- SSc4Se4Te (C2/m, #12): r2SCAN+rVV10 heat of formation -1.83 eV/atom
- Sc2PdNi3Al2 (P3m1): r2SCAN-L (remark: doubtful: it includes the strain energy of another functional's geometry) heat of formation -0.65 eV/atom
- BePbHgSe3 (Cm): TM (remark: doubtful: it includes the strain energy of another functional's geometry) heat of formation -0.32 eV/atom
- Ag-Al compound Ag3Al5 (Pmmm, #47): MACE-MPA-0 (machine-learned potential) heat of formation 0.01 eV/atom
- Au-In-Sn compound Au2InSn (R-3m, #166): HSE06 (remark: doubtful: it includes the strain energy of another functional's geometry) heat of formation -0.09 eV/atom
- BiCdPSr2 (P21/m, #11): PBEsol heat of formation -0.79 eV/atom
- Au4Ag3In3Sn2 (R3m): HSE06 (remark: doubtful: it includes the strain energy of another functional's geometry) heat of formation -0.08 eV/atom
- Co-Cu compound CoCu (Pm-3m, #221): optB88-vdW heat of formation 0.26 eV/atom
- Li-Zn-Sn compound Li2ZnSn (F-43m, #216): SevenNet-0 (machine-learned potential) heat of formation -0.33 eV/atom
- V6RhPd (Pm-3): RPA@r2SCAN heat of formation -0.26 eV/atom
- zirconium titanium platinum silicide ZrTiPt2Si2 (P-4m2, #115): PBEsol heat of formation -1.01 eV/atom
- Cu2HgO4Si (Pmn21, #31): optB88-vdW heat of formation -1.38 eV/atom
- Sr2In6Cd (P-3m1): MACE-MPA-0 (machine-learned potential) heat of formation -0.32 eV/atom
- Fe-Co-Pd compound Fe3Co2Pd (P-3m1, #164): MACE-MPA-0 (machine-learned potential) heat of formation 0.03 eV/atom
- Cu-Rh compound Cu3Rh (P63/mmc, #194): r2SCAN heat of formation 0.04 eV/atom
- Pr2Zr2O5S2 (I4/mmm): r2SCAN (remark: doubtful: it includes the strain energy of another functional's geometry) heat of formation -3.46 eV/atom
- Ca-Pt compound Ca5Pt4 (C2/m, #12): SevenNet-0 (machine-learned potential) heat of formation -0.87 eV/atom
- Mo2S5Te3W2 (P3m1, #156): r2SCAN+D3(BJ) heat of formation -0.66 eV/atom
- W-Mn-Fe-Ga compound WMnFeGa (P-42m, #111): r2SCAN heat of formation 0.13 eV/atom
- dinickel nitride (Ni2N) (Pbcn, #60): r2SCAN heat of formation 0.19 eV/atom
- Ti-Nb-Co compound Ti2Nb3Co5 (P4/mmm, #123): HSE06 heat of formation 0.06 eV/atom
- Al2Au3GaZn3Zr3 (P-1, #2): r2SCAN heat of formation -0.48 eV/atom
- strontium cadmium fluoride SrCdF4 (I41/a, #88): SevenNet-l3i5 (machine-learned potential) heat of formation -3.10 eV/atom
- bismuth aluminum chloride BiAlCl6 (R-3, #148): PBEsol heat of formation -1.26 eV/atom